MS-PBEl run on Ga₂AlN₂P (space group P3m1, trigonal) finished: N(E) within ~0.4 eV of E_F = 0.056 states/eV per atom
WC run on Pd₂PtTe₃Se₃ (space group R3, rhombohedral) finished: N(E) within ~0.4 eV of E_F = 0.425 states/eV per atom, energy relative to the composition-weighted average of PdTeSe and PtTeSe in their P3m1 forms = 1.961 meV atom⁻¹